* gaseous MoCp2Br2⁻, doublet, in loosely held pieces, anion of: dibromobis(cyclopentadienyl)molybdenum: ωB97X-D3(BJ) Hirshfeld atomic charge of Mo 0.47 e, least positive Hirshfeld partial charge among the bromine atoms -0.73 e, highest Hirshfeld charge on any Br atom -0.33 e, Hirshfeld spin on Mo 0.76, least positive Hirshfeld spin population of any bromine atom 0.00, maximum Hirshfeld atomic spin population for Br 0.08
* methylated a-SiO2 (SiOCH model) with 2.8 Si-CH3 and 1.4 OH per nm², reaction O-H* + RuCp2 → O-Ru(C5H5)* + CpH (RuCp2 = bis(cyclopentadienyl)ruthenium) at a full inhibitor layer of (dimethylamino)trimethylsilane (bound by SiMe3(NMe2) + H* → SiC3H9* + C2H7N; 0.7 per nm²), 10 Pa gas pressure, 1.45 nm² cell: transition-state theory on r2SCAN+rVV10 (remark: not checked against measurements; one patch of a glass that a learned potential made; the slab may have a lower form; with estimated vibrations) common logarithm of k_des in s⁻¹ for the volatile product at 250 °C 5.2, log10 of the reactive sticking coefficient at 250 °C -24.1
* (Lu, Nb)-codoped t-HfO2 (P42/nmc) with dopants on 12.5% and 12.5% of cation sites, respectively, unstressed, disorder represented by a single Hf24Lu4Nb4O64 quasirandom cell: HSE06 on r2SCAN+rVV10 geometries (remark: the same calculation in r2SCAN+rVV10 missed its lab check) relative energy (polar Pca2_1 phase = 0) 16.8 meV per formula unit
* gas-phase dissociative ionization e⁻ + ZrCpBr → ZrCp⁺ + Br + 2 e⁻: r2SCAN-D4//ωB97X-D3(BJ) (remark: not checked against measurements) thermodynamic energy threshold E_thr at 0 K 10.43 eV
* C (space group Fd-3m), N on C's site next to a vacancy of C, charge -1, spin 1, about C3v symmetry, nucleus: C with 4 C at 1.49 to 1.55 Å, 1.49 Å from the atom with the most spin, mean of 3 alike: HSE06 isotropic ¹³C hyperfine coupling constant -10.2 MHz, b(¹³C) (where A∥ = a + 2b) 0.64 MHz, Voronoi atomic spin population ρ -0.007 electrons, s-orbital spin population in the atom's PAW sphere -0.003 electrons, net p-electron spin within the atom's projector augmented-wave sphere -0.013 electrons
* underdense amorphous InGaZnO4 of density 4.75 g/cm³, Zn atom (bonded to 4 O; 2.56 Å from the defect) at interstitial H (charge -1; as a hydroxyl; nearest metals Zn at 2.6 Å, In at 2.8 Å, In at 2.8 Å, Zn at 2.9 Å and Zn at 3.1 Å): LAK on r2SCAN geometries (remark: such values missed their lab check; a learned potential made the glass; it may ionize in a larger cell; metals trap two of the electrons, and in HSE06 such forms are almost never as stable as charge +1) C_Q(⁶⁷Zn) -16.6 MHz
* amorphous In-Zn-O with In:Zn = 1:2, O atom (neighbours Zn at 2.04 Å (which has 5 O), In at 2.10 Å (5 O), In at 2.15 Å (6 O); 3.18 Å from the defect) at an O vacancy (charge +1; the missing O was bonded to 2 In and 1 Zn; nearest metals Zn at 1.7 Å, In at 2.1 Å, In at 2.1 Å, Zn at 2.9 Å and Zn at 3.2 Å): LAK on r2SCAN geometries (remark: a learned potential made the glass; this form is never the stable one in HSE06) s-orbital spin population in the atom's PAW sphere 0.004 electrons, α minus β p-electron population in the atom's PAW sphere 0.070 electrons
* amorphous In-Ga-Zn oxide (In:Ga:Zn = 4:1:1), 12 O atoms (those within 4 Å of the defect) at an O vacancy holding one H (charge -1; as H on metal; the missing O was bonded to 3 In and 1 Zn; nearest metals Zn at 1.6 Å, In at 2.1 Å, In at 2.2 Å, In at 3.6 Å and In at 3.7 Å): r2SCAN (remark: not checked against measurements; a learned potential made the glass; it may ionize in a larger cell; metals trap two of the electrons, and in HSE06 such forms are almost never as stable as charge +1; includes a lasting rearrangement of the glass; without the cell's charged background, about 0.2 eV higher per unit of positive charge) mean O 1s ΔBE (initial state, same atoms, defective minus defect-free) -0.03 eV
* BCl3_ads on molybdenum (110): rev-vdW-DF2 (remark: this method missed its lab check) adsorption energy ΔE_ads (exothermic negative) -2.15 eV, ΔEf (vs. HCl(g), BH3(g), H2(g)) -4.57 eV
* bixbyite In2O3, Mo_In, minimum-energy configuration at every charge state: HSE06 (remark: not checked against measurements) (3+/2+) triple donor level above the valence band 1.59 eV
* NiP2W (space group #194), structure optimized with r2SCAN: r2SCAN + spin-orbit coupling + Boltzmann transport with a constant mean free path (remark: the same calculation in r2SCAN missed its lab check) ordinary Hall coefficient for B ∥ a and ωcτ ≪ 1 at 295 K (RH < 0 for electrons) 2.99 ×10⁻¹⁰ m³/C, normal Hall coefficient at 295 K in a weak magnetic field parallel to c (negative for n-type conduction) -11.8 ×10⁻¹⁰ m³/C, orientationally averaged weak-field ordinary Hall coefficient at 295 K -1.94 ×10⁻¹⁰ m³/C
* SiHF2-H + HO2⁻ reaction (Si–H oxidation in water), 3 additional explicit water molecules, 1 M etchant, stepwise oxidation, alternative to the lowest pathway found: LC-ωPBE-D3(BJ)/SMD//B3LYP-D4 (remark: this method missed its lab check; rough, as a constrained structure stands in for a saddle) ΔG‡ at 25 °C (maximum rise in G from the reactants or any prior minimum) 104.7 kJ/mol
* clean AlN(10-10), reaction Ga (adatom) + Al (top layer) → Ga (top layer) + Al (adatom) (an adatom's exchange into the top layer), 1.23 nm² cell: r2SCAN+rVV10 (remark: not checked against measurements) reaction energy 1.70 eV, ΔE to the best-site product found 1.51 eV
* wurtzite AlN with 33.3% Ga on the cation sublattice, unstressed, disorder represented by a single Al32Ga16N48 quasirandom cell: HSE06 longitudinal sound velocity v33^D 9.83 km/s
* Σ11 (995)/(-3 -3 13)[1-10] asymmetric tilt grain boundary in fcc Rh: r2SCAN (remark: this method missed its lab check; a lower structure may exist; may depend on the cell's size) grain boundary energy 1.104 J/m^2, V_exc per unit area 0.21 angstrom
* wurtzite GaN, v_N-H_i complex, charge +1, spin 1/2, about Cs symmetry, nucleus: Ga with 4 N at 1.94 to 1.95 Å, 3.12 Å from the atom with the most spin, mean of 2 alike: DD-PBE0 on HSE06 geometries (remark: this charge is never the stable one) Voronoi atomic spin population ρ 0.007 electrons
* the gas-phase dissociative electron attachment e⁻ + PhOMe → OPh + CH3⁻, parent molecule: anisole: r2SCAN-D4//ωB97X-D3(BJ) (remark: not checked against measurements) thermodynamic energy threshold E_thr at 0 K 2.54 eV
* gaseous RhF(OH), name: fluoro(hydroxo)rhodium: ωB97X-D3(BJ) harmonic frequency ω_1 (of 6 modes, lowest first) 142 cm-1, harmonic frequency ω_2 (of 6 modes, lowest first) 166 cm-1, harmonic frequency ω_3 (of 6 modes, lowest first) 520 cm-1, harmonic frequency ω_4 (of 6 modes, lowest first) 620 cm-1, harmonic frequency ω_5 (of 6 modes, lowest first) 705 cm-1, harmonic frequency ω_6 (of 6 modes, lowest first) 3914 cm-1
* surface reaction Al(CH3CH(CH2)CH3)Cl(ads) → AlCl(ads) + CH3CH(CH2)CH3(ads) on aluminum-terminated Al3Ta(110): harmonic transition-state theory on rev-vdW-DF2 (remark: this method missed its lab check on barriers; no saddle, and the path may rise further) lg(k_fwd/s⁻¹) at 200 °C 5.8, lg(k_fwd/s⁻¹) at 300 °C 6.9, lg(k_fwd/s⁻¹) at 400 °C 7.8, log10 of the reverse rate coefficient in s⁻¹ per surface site at 300 °C, for unit coverages of the reacting species 12.6
* O vacancy near the Al2O3/cation-terminated In0.5Ga0.5As(001) interface, 2.0 Å into the amorphous Al2O3 from interface 1, the upper cation-terminated (001) face of In0.5Ga0.5As against Al2O3, total charge +1, reaction: H in the O vacancy → the vacancy + H on a nearby anion: HISS + transition-state theory with a kT/h prefactor (remark: one path at one site in one model; the reactants have a lower arrangement; not checked against measurements) decadic logarithm of the forward rate constant in 1/s, corrected for zero-point energy, at 125 °C 4.6, decadic logarithm of the forward rate constant in 1/s, corrected for zero-point energy, at 400 °C 8.2
* CH2CH adsorbed on the (110) facet of Mo3Si with Si as the terminating layer: rev-vdW-DF2 (remark: this method missed its lab check) ΔE_form (ref. CH4(g) and H2(g)) 1.79 eV
* bimolecular gas-phase abstraction step Cl + Ga(CH3)3 → Ga(CH2)(CH3)2 + HCl: PW6B95-D3(BJ)//ωB97X-D3(BJ) ΔHr(T = 298 K) -15.1 kJ/mol
* 4H-CSi (space group #186), P_i, 4H host, orientation-averaged, defect in the +3 charge state, scattering by free electrons and holes omitted: HSE06 (partly with r2SCAN force constants) + T-matrix and Boltzmann transport (remark: the same calculation in r2SCAN missed its lab check on dopants that give free carriers; the defect's scattering is probably a little low; from a small supercell, whose images affect the defect strongly) lattice thermal conductivity κL (300 K, 1e17 defects/cm³) 471 W m-1 K-1, lattice thermal conductivity (LTC) with 1 × 10^18 defects/cm^3 at T = 300 K 464 W m-1 K-1, lattice thermal conductivity at 300 K for a defect concentration of 1 × 10¹⁹ cm⁻³ 413 W m-1 K-1, lattice heat conductivity for 1 × 10²⁰ defects per cubic centimetre at 300 K 266 W m-1 K-1, lattice thermal conductivity κL (300 K, 1e21 defects/cm³) 122 W m-1 K-1
* aqueous hydrolysis of the Si–O bond in the Al silicate model cluster Si(OH)3-OAl(OH)2(H2O) with the assistance of H3PO4, 1 M etchant, 3 more waters treated explicitly, associative channel: ωB97M-V/SMD//B3LYP-D4 (remark: this method missed its lab check; the change with temperature is unreliable; the metal has fewer neighbors than in many solids, so may react far more easily than its film; the metal may hold too few waters; forms with a further bridge, which can be much lower, were left out) ΔG‡ at 80 °C (maximum rise in G from the reactants or any prior minimum) 75.0 kJ/mol, decadic logarithm of the Eyring–Polanyi rate per bond in s⁻¹ at 80 °C with etchant at 1 mol dm⁻³ 1.8, ΔG‡ at 160 °C (maximum rise in G from the reactants or any prior minimum) 92.2 kJ/mol, decadic logarithm of the Eyring–Polanyi rate per bond in s⁻¹ at 160 °C with etchant at 1 mol dm⁻³ 1.8